- ScZr5N4 [C2/m], (100) surface: r2SCAN E_surf 1.53 J m-2
- uranium nickel carbide U4Ni2C5 [#47], (112)-oriented surface: r2SCAN E_surf 1.61 J m-2
- strontium thorium oxide Sr2ThO4 [#55], (010)-oriented surface: r2SCAN VBM depth below vacuum 4.20 eV
- Fe4Pt [I4/m], (121) surface: r2SCAN E_vac − E_F 4.79 eV
- MgHg2CdSe4 [I-42m]: evGW0 from r²SCAN minimum vertical QP gap in eigenvalue-only self-consistent GW with fixed W (evGW0) 1.40 eV
- GeMgO6Te [#149]: HSE06 ΔH_f -1.65 eV per atom
- Ag2GeHgS2Se2 [#1]: r²SCAN+rVV10 volumetric mass density 6.18 g/cm³, decomposition energy (negative if stable) 14 meV atom⁻¹, E_coh 3.09 eV per atom
- lithium yttrium sulfide Li3YS3 [#148]: r²SCAN+rVV10 shear modulus of elasticity 33 GPa, Young's modulus E 81 GPa
- cesium copper zirconium selenide CsCuZrSe3 [#63]: r²SCAN+rVV10 ΔH_f -1.35 eV per atom
- hafnium titanium oxide HfTi2O [#65], (021)-oriented surface: r2SCAN E_surf 2.12 J m-2
- scandium titanium cobalt boride Sc2TiCo5B2 [#127]: r2SCAN volumetric mass density 6.61 g/cm³, decomposition energy (negative if stable) 28 meV atom⁻¹, E_coh 5.35 eV per atom, density of states at the Fermi level 0.22 per eV per atom
- MnHf15O32 [P1], (2-10) surface: r2SCAN (remark: may be polar) E_surf 1.52 J m-2
- lithium copper aluminum oxide Li2CuAlO4 [#10]: r2SCAN V/N 8.3 Å³ per atom
- TaV3C2 [Imma]: r2SCAN net magnetization 0.00 μ_B/atom
- La-Mg-Ni compound La2MgNi9 [#160]: r2SCAN ΔH_f -0.23 eV per atom
- strontium titanium oxide Sr5Ti5O13 [#83]: r2SCAN V/N 12.9 Å³ per atom
- Ho2Ni3Ir [R-3m], neutral Ni vacancy: r2SCAN (remark: 4f moments left out) vacancy-induced change in total magnetic moment 0.00 μ_B
- Hf2NbAl [Cmcm]: r2SCAN average energy of a set of vacancies 2.01 eV
- ordered Mg0.8Zn0.2O [#12]: HSE06 computed smallest direct band-gap energy E_g,dir 5.76 eV
- ordered Mg0.8Hg0.2S [#160]: G0W0 with spin-orbit coupling computed band-gap energy 2.66 eV
- silver tungstate [#2]: r2SCAN volumetric mass density 7.66 g/cm³, decomposition energy (negative if stable) -12 meV atom⁻¹, E_coh 5.00 eV per atom; vs measured: Ag2WO4 (high-temperature, Pnn2): density = 7.88 g/cm³
- cadmium zirconium nitride CdZr4N3 [#194], (10-11)-oriented surface: r2SCAN E_surf 1.86 J m-2
- Co-Ni compound Co4Ni3 [#176]: r2SCAN volumetric mass density 9.22 g/cm³, decomposition energy (negative if stable) 30 meV atom⁻¹, E_coh 4.69 eV per atom, density of states at the Fermi level 0.73 per eV per atom
- Ba4Bi2O [I4/mmm], (100) surface: DD-RSH-CAM, as a correction to r²SCAN (remark: the crystal distorts in a learned potential) IP (DD-RSH-CAM) 2.95 eV, electron affinity χ calculated with DD-RSH-CAM 1.82 eV